Calculated properties

ordered Ta0.125Nb0.875P (No. 42) by DFT (PBE) → density of electronic states g(E) within roughly 0.4 eV on either side of the Fermi level 0.282 states/eV per atom